First-principles data

alpha-quartz silica [P3₂21, No. 154], Feᵢ center, charge +2, spin 2, about C1 symmetry, nucleus: O with 2 Si at 1.64 to 1.68 Å and 1 Fe at 2.31 Å, 2.31 Å from the atom with the most spin
functional: HSE06
remark: the sign means little, as η is near 1
quadrupole coupling eQVzz/h of ¹⁷O: 4.77 MHz
field-gradient asymmetry η: 0.98

monoclinic HfO2 [P21/c], Cr on Hf's site, charge -2, spin 2, about C1 symmetry, nucleus: O with 2 Hf at 1.99 to 2.07 Å and 1 Cr at 2.00 Å, 2.0 Å from the atom with the most spin
functional: HSE06
remark: the sign means little, as η is near 1
quadrupole coupling eQVzz/h of ¹⁷O: 0.63 MHz
field-gradient asymmetry η: 0.95